Simulation summary

formula & symmetry & system & theory & remark & result \\
\hline
wurtzite beryllium monoxide & P6₃mc & F_O–B_Be pair & DFT-r2SCAN & B_Be–F_O(-3) can rearrange into a lower defect; B_Be–F_O can rearrange into a lower defect & binding energy (positive if they attract) (B_Be(-2) + F_O(-1) → B_Be–F_O(-3)) 2.88 eV \\
diamond cubic elemental silicon & - & Siᵢ–P_Si pair & DFT-HSE06 & P_Si–Si_i(+1) has rearranged away from the named sites & binding energy (positive if they attract) (P_Si(+1) + Si_i(0) → P_Si–Si_i(+1)) 0.68 eV \\
rutile tin(IV) oxide & - & Ta_Sn–Sb_Sn pair & DFT-HSE06 & - & binding energy (positive if they attract) (Sb_Sn(+1) + Ta_Sn(+1) → Sb_Sn–Ta_Sn(+2)) -0.32 eV \\
wurtzite gallium mononitride & - & S_N–C_N pair & DFT-HSE06 & - & binding energy (positive if they attract) (C_N(0) + S_N(+1) → C_N–S_N(+1)) 0.20 eV; binding energy (positive if they attract) (C_N(-1) + S_N(+1) → C_N–S_N(0)) 0.48 eV \\
rhombohedral perovskite lanthanum aluminium oxide & - & V_Al–F_O pair & DFT-HSE06 & - & binding energy (positive if they attract) (F_O(+1) + v_Al(-3) → F_O–v_Al(-2)) 1.16 eV \\
alpha-quartz silicon(IV) oxide & P3₂21 & Mg_Si–Hf_Si pair & PBE0 & the host may rearrange around Hf_Si–Mg_Si(0); the host may rearrange around Mg_Si(0) & binding energy (positive if they attract) (Hf_Si(0) + Mg_Si(0) → Hf_Si–Mg_Si(0)) 1.99 eV \\
ordered Hf₀.₅Zr₀.₅O₂ & Pc & Si_Hf–Ga_Hf pair, ordered alloy phase & DFT-HSE06 & the host may rearrange around Ga_Hf–Si_Hf(+2); the host may rearrange around Ga_Hf(+1) & binding energy (positive if they attract) (Fermi level at the host's own trapped hole's level) 0.42 eV \\
diamond-cubic germanium & - & Ga_Ge–Bi_Ge pair & DFT-HSE06 & - & binding energy (positive if they attract) (Fermi level at the valence band's top) 0.44 eV; binding energy (positive if they attract) (Fermi level at mid-gap) 0.44 eV; binding energy (positive if they attract) (Fermi level at the conduction band's bottom) 0.44 eV; binding energy (positive if they attract) (between neutral defects) 1.18 eV \\